Simulation summary

IrAg2In3 [P2/m] by PBEsol+SOC => density of states within about 0.2 eV of the Fermi energy 0.442 states/eV per atom